Computed values

AgNi2In (space group P6_3/mmc) (on the lattice of MgNi2In) was studied in HSE12, where its N(E) within ~0.2 eV of EF equals 0.327 states/eV per atom.
Th2P2Se (space group P-3m1) was studied in hybrid DFT (HSE06), where its computed bandgap equals 0.71 eV.
Ga4TeSeS2 (space group Cm) (+2% biaxial strain in the (100) plane) was studied in rVV10, where its E(ε) − E(0) equals 5.850 meV atom⁻¹ and its average of the two in-plane principal stresses (tension taken as positive) equals 1.719 GPa.
Within MS-PBEl, GaAlSe3 (space group R3c) is found to have a volume of 21.2 Å³/atom.
CoNi3Cu8 (space group P-3m1) was studied in EAM (force field), where its isotropic shear modulus μ (Hill approximation) equals 62.46 GPa, its Hill Young's modulus EH equals 161.9 GPa, its C11 equals 241.5 GPa, its C12 equals 91.45 GPa, its C13 equals 68.85 GPa and its C33 equals 252.3 GPa.
Within DFT-PBEsol, MgSc2SeSTe2 (space group P1) (on the lattice of MgIn2SeSTe2) is found to have a computed Eg^dir of 1.586 eV.
Within vdW-DF-cx, K2Na2OSe (space group P4mm) (-1.6% biaxial strain in the (100) plane) is found to have an E(ε) − E(0) of 2.441 meV atom⁻¹ and an average of the two in-plane principal stresses (tension taken as positive) of -1.048 GPa.
ordered Mg0.25Hg0.25Zn0.5Se (space group P-4m2) (-3% biaxial strain in the (001) plane) was studied in r2SCAN+SOC, where its computed bandgap equals 1.09 eV.